Calculated properties

With DFT (r2SCAN), we obtain for the S_Si substitutional defect at the (112) symmetric [1-10]-tilt grain boundary in C11b MoSi2 (Si-site substitution, d = 2.8 Å from the GB plane, GB area per solute 0.82 nm²) (remark: not checked against measurements) a segregation energy relative to a substitutional site in bulk MoSi2 (negative = favorable segregation) of -0.40 eV.

With DFT (r2SCAN), we obtain for Sb substituting for Si at the coincidence interface of tetragonal MoSi2(110) with Si-terminated 3C-SiC(111) (substitution at the most open Si site, coverage one solute per 0.71 nm², 4 and 9 surface cells matched, relative rotation 0.1°, SiC strained -2% and -2.3%) (remark: not checked against measurements; an idealized interface, with no sites tried inside the SiC) a segregation energy relative to a substitutional site in bulk MoSi2 (negative = favorable segregation) of -1.06 eV.